DFT results

Q: What does DFT (PBEsol) give for Cu2O [Pn-3m]?
A: The computed minimum direct energy gap is 0.560 eV.
Experimentally, it has a band gap of 2.0 eV (0 K).

Q: What does r2SCAN meta-GGA give for the (100) facet of ScGeTaO6 [P42nm] (9.3 Å thick film)?
A: The computed minimum direct energy gap is 3.164 eV.

Q: What does DFT (PBEsol) give for the (001) surface of ZrTaO4 [P21/c] (10.5 Å film)?
A: The computed minimum direct energy gap is 0.390 eV.

Q: What does r²SCAN+D3(BJ) give for a sheet of CaPS3 [R-3] (4 layers)?
A: The computed minimum direct energy gap is 3.147 eV.

Q: What does HSEsol give for the (110) facet of Pb2SnS3 [Pmmn] (11.7 Å thick film)?
A: The computed minimum direct energy gap is 1.353 eV.

Task: estimate the HISS result for the (11-20) surface of WMoAl2N4 [P3m1] (4.5 Å film).
Answer: computed minimum direct energy gap 0.742 eV

Q: What does HSE06 hybrid DFT give for Hg3Zn2SeTe4 [Imm2]?
A: The computed minimum direct energy gap is 0.538 eV.

Task: estimate the HSE06 hybrid DFT result for the (100) facet of Sr2HgAsSb [Cmc21] (4.6 Å thick film).
Answer: computed minimum direct energy gap 0.684 eV